{"formula": "Sn4SeS3", "sg": "Pm", "xc": "r2SCAN+rVV10", "hole DOS effective mass [m₀]": 1.4, "valence-band effective DOS at 300 K [cm⁻³]": 4e+19, "energy offset between the first and second valence bands [eV]": 0.25}
{"formula": "CaPbI4", "sg": "No. 12", "xc": "r2SCAN+rVV10", "hole DOS effective mass [m₀]": 0.85, "valence-band effective DOS at 300 K [cm⁻³]": 2e+19, "energy offset between the first and second valence bands [eV]": 0.49}
{"formula": "CoAlCl6", "sg": "No. 5", "xc": "r2SCAN+U+rVV10", "hole DOS effective mass [m₀]": 3.8, "valence-band effective DOS at 300 K [cm⁻³]": 1.8e+20, "energy offset between the first and second valence bands [eV]": 0.13}
{"formula": "V2O3(SeO3)2", "sg": "No. 14", "xc": "r2SCAN+rVV10", "hole DOS effective mass [m₀]": 4.0, "valence-band effective DOS at 300 K [cm⁻³]": 2e+20, "energy offset between the first and second valence bands [eV]": 0.01}